When Pd (Fm-3m) is measured, the bulk modulus is 180.8 GPa (298 K, isothermal). DFT (LDA) gives fcc palladium a bulk elastic modulus of 230 GPa.

Measurements on ZnTe (F-43m) at ambient pressure find a density of 5.64 g/cm³ (300 K). Measurements on ZnTe (cubic, F-43m) at ambient pressure find a = 6.103 Å. DFT-PBE predicts that zinc-blende ZnTe (at 3 GPa) has a lattice parameter a of 6.060 Å, a density of 5.760 g/cm³, a mean nearest-neighbour (NN) spacing of 2.624 Å and an average distance from the Zn site to its 4 nearest neighbors of 2.624 Å.

DFT (LDA) gives In$_4$GaAlAs$_6$ in P3m1 (remark: without LO-TO splitting) a top zone-centre optical mode of 357 1/cm.

rSCAN predicts that In$_6$P$_3$As$_2$Sb in P3m1 has a volume of 28.0 Å^3/atom.

DFT-PBEsol predicts that Sr$_2$HfTiO$_6$ in Amm2 (initial space group Amm2) has a lowest optical phonon frequency at Γ (imaginary shown as negative) of 69.06 1/cm, a mean high-frequency relative permittivity of 4.895 and a long-wavelength refractive index n$_∞$ averaged over polarisation directions of 2.212.

LAK predicts that TaNbN$_2$ in Cm (remark: doubtful: it includes the strain energy of another functional's geometry) has a ΔE relative to the Imm2 ordered structure (58% unlike pairs) of -3.938 meV atom⁻¹.

DFT-r2SCAN predicts that NiAl$_5$ in C2/m (ε$_{biax}$ = +4.5% in the (001) plane, all other strains zero) has a D(E) averaged from about 0.2 eV below to about 0.2 eV above E$_F$ of 0.391 states/eV per atom and a mean in-plane stress σ$_∥$ (positive = tensile) of 9.072 GPa.

PET-OMAD-S (machine-learned potential) predicts that IrPt$_2$PdSi$_4$ in Pm (uniaxially strained by -1.5% along [010]) has a volume of 14.5 Å^3/atom.